## Cu2MnGaS4 (space group I-42m, No. 121)
r²SCAN results
mean Bader charge (Cu): 0.60 e
mean Bader charge (Mn): 1.23 e
mean Bader charge (Ga): 1.30 e
mean Bader charge (S): -0.93 e

## PbInVCl6 (space group P312)
r2SCAN+U+rVV10 results
mean Bader charge (Pb): 1.35 e
mean Bader charge (In): 0.86 e
mean Bader charge (V): 1.78 e
mean Bader charge (Cl): -0.66 e

## Ba3Ga2GeSi (space group Imm2, No. 44)
r²SCAN results
mean Bader charge (Ba): 1.17 e
mean Bader charge (Ga): -0.45 e
mean Bader charge (Ge): -1.32 e
mean Bader charge (Si): -1.29 e

## FrWCl6 (space group C2/c, No. 15)
r2SCAN+U+rVV10 results
mean Bader charge (Fr): 0.90 e
mean Bader charge (W): 2.39 e
mean Bader charge (Cl): -0.55 e

## Hf3NbZn8 (space group R3m, No. 160)
r²SCAN results
mean Bader charge (Hf): 1.16 e
mean Bader charge (Nb): 0.46 e
mean Bader charge (Zn): -0.49 e

## BaCuZn2 (space group R-3m, No. 166)
r²SCAN results
mean Bader charge (Ba): 1.13 e
mean Bader charge (Cu): -0.53 e
mean Bader charge (Zn): -0.30 e

## Mg2ZnGa (space group P4/mmm, No. 123)
r²SCAN results
mean Bader charge (Mg): 1.55 e
mean Bader charge (Zn): -1.52 e
mean Bader charge (Ga): -1.58 e

## Li2PbUO6 (space group R3, No. 146)
r²SCAN results
mean Bader charge (Li): 0.91 e
mean Bader charge (Pb): 2.19 e
mean Bader charge (U): 3.01 e
mean Bader charge (O): -1.17 e

## Eu5V3O7S6 (space group Pmmn, No. 59)
r²SCAN results
mean Bader charge (Eu): 1.91 e
mean Bader charge (V): 1.90 e
mean Bader charge (O): -1.23 e
mean Bader charge (S): -1.11 e

## C38H34Br2P2Pd (space group P-1, No. 2)
r2SCAN+rVV10 results
mean Bader charge (Pd): 0.24 e
mean Bader charge (C): -0.13 e
mean Bader charge (P): 1.91 e
mean Bader charge (H): 0.06 e
mean Bader charge (Br): -0.47 e

## CrRu (space group Cmmm, No. 65)
r²SCAN results
mean Bader charge (Cr): 0.75 e
mean Bader charge (Ru): -0.75 e

## WMo2 (space group P-3m1, No. 164)
r²SCAN results
mean Bader charge (W): -0.17 e
mean Bader charge (Mo): 0.09 e

## Rb2BaThSe4 (space group P2/m, No. 10)
r2SCAN+rVV10 results
mean Bader charge (Rb): 0.79 e
mean Bader charge (Ba): 1.42 e
mean Bader charge (Th): 2.26 e
mean Bader charge (Se): -1.32 e

## YPd2In3 (space group Immm, No. 71)
r²SCAN results
mean Bader charge (Y): 1.73 e
mean Bader charge (Pd): -1.10 e
mean Bader charge (In): 0.16 e

## Rb10Au4O3 (space group I4/mmm, No. 139)
r²SCAN results
mean Bader charge (Rb): 0.78 e
mean Bader charge (Au): -0.83 e
mean Bader charge (O): -1.49 e

## Mn2Rh (space group Pnma)
r²SCAN results
mean Bader charge (Mn): 0.51 e
mean Bader charge (Rh): -1.02 e